Computed values

According to transition-state theory on HSE06-D3(BJ)//r2SCAN+rVV10 with a ωB97M-V cluster correction, the etch step (*N)2(*NH)GeF + H2O(g) → (*N)2GeF(OH)···*NH2 (H2O adding across the Ge-N back bond (to *NH); Ge in place of the reacting Si atom) on (0001)-oriented β-Si3N4 covered by NH2 and NH species at respective areal densities of 6.0 and 6.0 per nm² (1.50 nm² surface cell) (remark: r2SCAN+rVV10 missed its lab check on barriers) has a log₁₀ of the barrier-crossing rate (s⁻¹ per free site) from the gas phase at 25 °C and 1 Torr of -16.0, a log₁₀ of the barrier-crossing rate (s⁻¹ per free site) from the gas phase at 250 °C and 1 Torr of -8.5, a log₁₀ of the barrier-crossing rate (s⁻¹ per free site) from the gas phase at 600 °C and 1 Torr of -4.3, a log10(k/s⁻¹) for barrier crossing from the adsorbed state at 25 °C of -12.9, a log10(k/s⁻¹) for barrier crossing from the adsorbed state at 250 °C of -2.7 and a log10(k/s⁻¹) for barrier crossing from the adsorbed state at 600 °C of 2.7.

At the r2SCAN-D4/SMD//B3LYP-D4 level, the aqueous cleavage of the Si-Si bond of SiH2(OH)-SiH2PH2 (a cluster model of phosphorus-doped silicon) by OH⁻ (microsolvated by 3 extra waters, 1 mol/L etchant, associative route) (remark: this method missed its lab check; the change with temperature is unreliable) shows a log10 of the per-bond transition state theory rate in s⁻¹ at 80 °C in 1 M etchant of 4.6.

According to HSE06, a C_Al center in InAl7N8 [Cm] (alloy with ordered site occupancy, 4b crystallographic site with 4 adjacent nitrogen atoms, 1.89 Å away on average) (remark: this method missed its lab check) has a highest stable charge state of 1 e and a minimum stable charge q_min of -1 e.

According to DD-r2SCAN, the B_Si-v_Ge associate in zinc-blende SiGe (chemically ordered alloy, total spin moment of 1 μ_B in the 0 charge state and 0 μ_B in the -1 charge state) (remark: the same atoms are lower as another defect; the spin is unsure; a lower electronic state was found; such values missed their lab check) has a classical (Franck-Condon) emission energy for radiative electron capture at charge 0 of 0.31 eV, a vertical electron photoionization energy of the defect in charge state -1 of 0.87 eV, a photon energy of vertical emission on hole capture at charge -1, if radiative of 0.23 eV and an E_opt (vertical), hole photoionization to the valence band from charge 0 of 0.79 eV.

According to scalar-relativistic Hartree-Fock, a pair of neutral Mo and Lu atoms in vacuum (lowest state found, referenced to the free atoms) (remark: not checked against measurements) has a pair interaction energy at an interatomic distance of 0.35 Å of 10002.3 eV, a pair interaction energy at an interatomic distance of 0.4 Å of 6852.4 eV, a pair interaction energy at an interatomic distance of 0.45 Å of 4807.8 eV, a pair interaction energy at an interatomic distance of 0.5 Å of 3384.7 eV, a pair interaction energy at an interatomic distance of 0.6 Å of 1763.2 eV and a pair interaction energy at an interatomic distance of 0.7 Å of 997.7 eV.

According to HSE06 on r2SCAN geometries, a Zn atom (bonded to 4 O; 2.98 Å from the defect) at interstitial H (charge -1; as a hydroxyl; nearest metals Ga at 2.3 Å, In at 2.6 Å, Zn at 3.0 Å, Ga at 3.1 Å and In at 3.1 Å) in low-density a-InGaZnO4 (ρ = 4.75 g/cm³) (remark: such values missed their lab check; a learned potential made the glass; metals trap two of the electrons, and in HSE06 such forms are almost never as stable as charge +1) has a QCC C_Q for Zn-67 of -17.7 MHz.

At the r2SCAN level, O-deficient Ge-doped monoclinic Hf0.5Zr0.5O2 (P21/c), 6.25% of cations replaced by Ge and 3.12% of O sites vacant without charge compensation (zero stress, one Hf15Zr15Ge2O62 special quasirandom structure (SQS)) (remark: not checked against measurements) shows an energy relative to the polar orthorhombic Pca2_1 phase of -31.6 meV per formula unit.

At the ωB97M-V//ωB97X-D3(BJ) level, the gas-phase dissociation GaH2(OMe)⁻ → GaH(OMe) + H⁻ (remark: not checked against measurements) shows a dissociation energy at 0 K of 2.81 eV.

At the PBEsol on rescaled r2SCAN geometries level, F trapped at a vacancy in Al [Fm-3m] (vacancies in equilibrium, under 1 bar of F2, if no compound forms) (remark: not checked against measurements; beyond the dilute limit, so only a formal value) shows a base-10 logarithm of the solid solubility of fluorine at 100 °C in atoms per matrix atom of 28.1, a base-10 logarithm of the solid solubility of fluorine at 400 °C in atoms per matrix atom of 14.2 and a base-10 logarithm of the solid solubility of fluorine at 800 °C in atoms per matrix atom of 7.8.

At the rev-vdW-DF2 level, the conversion of surface-bound Me-amd and N2H4 into surface-bound HMe-amd and NH2NH on rhodium (111) (HMe-amd: N,N'-dimethylacetamidine, Me-amd: N,N'-dimethylacetamidinate) (remark: not checked against measurements) shows a reaction energy for separately adsorbed reactants and products of -0.36 eV.

According to r2SCAN, an O atom (bonded to 2 In and 1 Zn; 3.66 Å from the defect) at an O vacancy (charge +2; the missing O was bonded to 1 In, 1 Ga and 2 Zn; nearest metals Zn at 2.0 Å, Ga at 2.1 Å, In at 2.3 Å, Zn at 2.8 Å and Zn at 3.0 Å) in amorphous oxide with a metal composition of In:Ga:Zn = 5:1:6 (remark: such values missed their lab check; a learned potential made the glass) has a ¹⁷O quadrupole coupling C_Q (eQV_zz/h) of 5.21 MHz and an EFG tensor asymmetry of 0.68.

According to transition-state theory on HSE06-D3(BJ)//r2SCAN+rVV10, methanethiol adsorbed on amorphous Al2O3 with 7.2 OH/nm² (cell footprint 1.11 nm², gas pressure set to 10 Pa) (remark: not checked against measurements; one patch of a glass that a learned potential made; the slab has a lower form) has a log10 θeq of the intact molecule at 250 °C, neglecting reactions of -5.3.

According to HSE06 ΔSCF on r2SCAN+rVV10 geometries, a C atom (in C2H6N; bonded to 3 H and N; one of 2 alike) of the adsorbed product of the step HfCp(NMe2)3 → Hf(C5H5)(NMe2)2* + NMe2* on clean Si(100)-p(2×2) with buckled dimers (θ = 0.85 nm⁻²) (remark: not checked against measurements; the product may have lower forms) has a ΔEB(C 1s) relative to C bound to one N and 3 H in gaseous (C5H5)Hf[N(CH3)2]3 of -0.34 eV.

At the HSE06 level, a Ga_Bi center in Aurivillius-phase SrBi2Ta2O9 [Cmc2_1] shows a distance between Ga and its nearest neighbor O in the 0 charge state of 1.86 Å, a gallium displacement from the lattice site in the 0 charge state of 1.56 Å, a distance between Ga and its nearest neighbor O in the -2 charge state of 2.25 Å and a gallium displacement from the lattice site in the -2 charge state of 0.13 Å.

According to ωB97M-V//ωB97X-D3(BJ), the gas-phase dissociative electron attachment e⁻ + FeCpEt(CO) → FeEt(CO)⁻ + Cp (remark: not checked against measurements; the double hybrid and the other functionals disagree; a ground state's spin is unsure; spin-contaminated) has a thermodynamic threshold (T = 0 K) of 2.22 eV.

According to r2SCAN, the Al_Y-v_Y associate in bixbyite Y2O3 (at the global minimum of its migration energy profile) (remark: a rival form or path lies close; not checked against measurements) has a lowest principal value of the force dipole tensor at defect charge q = -3, Fermi level at the top of the valence band (positive when it dilates the crystal) of -7.0 eV, a middle eigenvalue of the elastic dipole tensor, charge state -3, EF at the valence band maximum (positive for lattice expansion) of 3.7 eV and a maximum principal elastic dipole, charge -3, EF − E_VBM = 0 (positive for expansion) of 15.5 eV.